Hf$_{0.5}$Zr$_{0.5}$O$_2$ in the tetragonal P42/nmc structure with Ca replacing 3.12% of the cations, charge-balanced by vacancies on 1.56% of the O sites, clamped to the polar phase's (111) plane at -2% biaxial strain, in its own lowest orientation, one quasi-random Zr16Hf15CaO63 cell / r2SCAN+rVV10 (remark: this method missed its lab check; the tetragonal cell is distorted, and is tetragonal only on average) / tr(ε^S)/3 (static, relative) 27.6 / zero-frequency out-of-plane permittivity, strain-clamped, with the fourfold axis roughly 55° from the film normal 28.9 / minimum principal value of the static relative permittivity tensor at fixed strain 21.3 / ε$_2$^S (static, ε$_1$^S ≤ ε$_2$^S ≤ ε$_3$^S, principal values) 30.3 / highest principal static relative permittivity at constant strain 31.2
calcium-doped ZrO$_2$, monoclinic P21/c polymorph, 9.38% cation-site substitution, 4.69% of O sites vacant as compensation, stress-free, one quasi-random Zr29Ca3O61 cell / DFT-LDA / tr(ε^S)/3 (static, relative) 18.6 / minimum principal value of the static relative permittivity tensor at fixed strain 16.3 / ε$_2$^S (static, ε$_1$^S ≤ ε$_2$^S ≤ ε$_3$^S, principal values) 19.1 / highest principal static relative permittivity at constant strain 20.4
HfO$_2$, tetragonal, S.G. P42/nmc, 6.25% of cation sites occupied by Ce, clamped to the polar phase's (001) plane at -1% biaxial strain, in its own lowest orientation, one quasi-random Hf30Ce2O64 cell / DFT-LDA (remark: the same calculation in r2SCAN+rVV10 missed its lab check) / tr(ε^S)/3 (static, relative) 47.6 / clamped out-of-plane static dielectric constant with the c axis lying in the film plane 62.9 / minimum principal value of the static relative permittivity tensor at fixed strain 19.6 / ε$_2$^S (static, ε$_1$^S ≤ ε$_2$^S ≤ ε$_3$^S, principal values) 60.2 / highest principal static relative permittivity at constant strain 62.9
polar orthorhombic (Pca21) ZrO2 with Gd on 12.5% of the cation sites and compensating vacancies on 3.12% of the O sites, stress-free, one quasi-random Zr28Gd4O62 cell / HSE (remark: a more distorted form of the stress-free polar phase is lower) / tr(ε^S)/3 (static, relative) 25.8 / static dielectric constant for E ∥ a (long axis), clamped cell 20.7 / static dielectric constant along b at fixed strain 26.0 / ε$_c$ at fixed strain (static, polar axis) 30.9
P21/c HfO$_2$ co-doped with 12.5% Y on the cation sublattice and 6.25% F on the anion sublattice, stress-free, one quasi-random Hf28Y4O60F4 cell / GGA-PBEsol / tr(ε^S)/3 (static, relative) 17.4 / minimum principal value of the static relative permittivity tensor at fixed strain 14.9 / ε$_2$^S (static, ε$_1$^S ≤ ε$_2$^S ≤ ε$_3$^S, principal values) 18.1 / highest principal static relative permittivity at constant strain 19.2
tetragonal (P42/nmc) ZrO2 with Sb on 6.25% of the cation sites and compensating vacancies on 1.56% of the O sites, stress-free, one quasi-random Zr30Sb2O63 cell / DFT-LDA (remark: the same calculation in r2SCAN+rVV10 missed its lab check) / tr(ε^S)/3 (static, relative) 39.5 / minimum principal value of the static relative permittivity tensor at fixed strain 24.4 / ε$_2$^S (static, ε$_1$^S ≤ ε$_2$^S ≤ ε$_3$^S, principal values) 43.8 / highest principal static relative permittivity at constant strain 50.3
polar orthorhombic HfO$_2$ (space group 29) with cation-site Gd at 6.25% and compensating O vacancies on 1.56% of the O sublattice, (111) film at 0% biaxial strain, one quasi-random Hf30Gd2O63 cell / GGA-PBEsol (remark: not checked against measurements) / tr(ε^S)/3 (static, relative) 22.6 / static relative permittivity ε$_r$ along the film normal at constant strain 22.4 / mean optical dielectric constant 5.08 / static dielectric constant for E ∥ a (long axis), clamped cell 20.0 / static dielectric constant along b at fixed strain 24.4 / ε$_c$ at fixed strain (static, polar axis) 23.4
Al-substituted rutile TiO$_2$ (8-f.u. supercell, 2 Al_Ti, 1 oxygen vacancy), lowest arrangement found, (110) film at 0% biaxial strain, space group Cm, the ideal rutile cell's axes a ≤ b, single domain at 0 K and fixed strain / GGA-PBEsol (remark: the same calculation in r2SCAN+rVV10 missed its lab check; undoped rutile TiO2 comes out much too soft) / mean static dielectric constant ε$_0$ 45.4 / out-of-plane ε(0) 28.8 / static relative permittivity along the a axis 29.2 / b-axis static dielectric constant 29.2 / static dielectric constant along c 77.8
tetragonal La:ZrO$_2$ (space group P42/nmc) with 6.25% La on the cation sublattice, 1.56% compensating vacancies on the O sublattice and sequential dopant filling of adjacent cation layers perpendicular to the polar phase's c axis, stress-free, Zr30La2O63 cell / r²SCAN (remark: the same calculation in r2SCAN+rVV10 missed its lab check) / tr(ε^S)/3 (static, relative) 48.7 / minimum principal value of the static relative permittivity tensor at fixed strain 21.4 / ε$_2$^S (static, ε$_1$^S ≤ ε$_2$^S ≤ ε$_3$^S, principal values) 58.2 / highest principal static relative permittivity at constant strain 66.5
Ce-doped monoclinic ZrO$_2$ (P21/c) with 6.25% of cation sites substituted, clamped to the polar phase's (001) plane at -3% biaxial strain, in its own lowest orientation, one quasi-random Zr30Ce2O64 cell / r2SCAN+rVV10 (remark: not checked against measurements; the monoclinic phase is strongly distorted) / tr(ε^S)/3 (static, relative) 21.0 / static permittivity normal to the film at fixed strain, with its long axis along the film's normal and its twofold axis in the film's plane 18.3 / mean optical dielectric constant 5.00 / minimum principal value of the static relative permittivity tensor at fixed strain 17.9 / ε$_2$^S (static, ε$_1$^S ≤ ε$_2$^S ≤ ε$_3$^S, principal values) 19.9 / highest principal static relative permittivity at constant strain 25.1
ZrO$_2$ in the tetragonal P42/nmc structure with Mg replacing 3.12% of the cations, charge-balanced by vacancies on 1.56% of the O sites, clamped to the polar phase's (111) plane at +1% biaxial strain, in its own lowest orientation, one quasi-random Zr31MgO63 cell / GGA-PBEsol (remark: the same calculation in r2SCAN+rVV10 missed its lab check) / tr(ε^S)/3 (static, relative) 53.3 / zero-frequency out-of-plane permittivity, strain-clamped, with the fourfold axis roughly 55° from the film normal 37.9 / minimum principal value of the static relative permittivity tensor at fixed strain 20.3 / ε$_2$^S (static, ε$_1$^S ≤ ε$_2$^S ≤ ε$_3$^S, principal values) 50.2 / highest principal static relative permittivity at constant strain 89.5
Ti- and O-deficient CaTiO$_3$ perovskite (1 V_Ti and 2 V_O in 8 formula units), lowest arrangement found, stress-free, space group P1, pseudocubic axes a ≤ b ≤ c, single domain at 0 K and fixed strain / GGA-PBEsol (remark: the same calculation in r2SCAN+rVV10 missed its lab check; the cell is polar, so this may be a frozen ferroelectric's response; r2SCAN+rVV10 overestimates undoped CaTiO3's permittivity) / mean static dielectric constant ε$_0$ 81.0 / static relative permittivity along the a axis 72.7 / b-axis static dielectric constant 84.0 / static dielectric constant along c 86.3
polar orthorhombic HfO$_2$ (space group 29) with cation-site Tb at 12.5% and compensating O vacancies on 3.12% of the O sublattice, stress-free, one quasi-random Hf28Tb4O62 cell / GGA-PBEsol / tr(ε^S)/3 (static, relative) 23.6 / static dielectric constant for E ∥ a (long axis), clamped cell 20.5 / static dielectric constant along b at fixed strain 24.0 / ε$_c$ at fixed strain (static, polar axis) 26.3
Hf$_{0.5}$Zr$_{0.5}$O$_2$ in the tetragonal P42/nmc structure with Ga replacing 6.25% of the cations, charge-balanced by vacancies on 1.56% of the O sites, clamped to the polar phase's (111) plane at -2% biaxial strain, in its own lowest orientation, one quasi-random Hf15Zr15Ga2O63 cell / r²SCAN (remark: the same calculation in r2SCAN+rVV10 missed its lab check; the tetragonal cell is distorted, and is tetragonal only on average; the cell is held, and may deform if free) / tr(ε^S)/3 (static, relative) 29.4 / zero-frequency out-of-plane permittivity, strain-clamped, with the fourfold axis roughly 55° from the film normal 24.0 / minimum principal value of the static relative permittivity tensor at fixed strain 18.0 / ε$_2$^S (static, ε$_1$^S ≤ ε$_2$^S ≤ ε$_3$^S, principal values) 26.3 / highest principal static relative permittivity at constant strain 44.0
polar orthorhombic (Pca21) HfO2 with Y on 6.25% of the cation sites and Nb on 6.25% of the cation sites, (001) film at -2% biaxial strain, one quasi-random Hf28Y2Nb2O64 cell / GGA-PBEsol (remark: not checked against measurements) / tr(ε^S)/3 (static, relative) 21.8 / static relative permittivity ε$_r$ along the film normal at constant strain 22.5 / mean optical dielectric constant 5.25 / static dielectric constant for E ∥ a (long axis), clamped cell 19.5 / static dielectric constant along b at fixed strain 23.5 / ε$_c$ at fixed strain (static, polar axis) 22.5
HfO$_2$ in the tetragonal P42/nmc structure with Sr replacing 3.12% of the cations, charge-balanced by vacancies on 1.56% of the O sites, clamped to the polar phase's (111) plane at +3% biaxial strain, in its own lowest orientation, one quasi-random Hf31SrO63 cell / DFT-LDA (remark: the same calculation in r2SCAN+rVV10 missed its lab check; the tetragonal cell is distorted, and is tetragonal only on average) / tr(ε^S)/3 (static, relative) 25.5 / zero-frequency out-of-plane permittivity, strain-clamped, with the fourfold axis roughly 55° from the film normal 21.6 / minimum principal value of the static relative permittivity tensor at fixed strain 20.7 / ε$_2$^S (static, ε$_1$^S ≤ ε$_2$^S ≤ ε$_3$^S, principal values) 25.6 / highest principal static relative permittivity at constant strain 30.2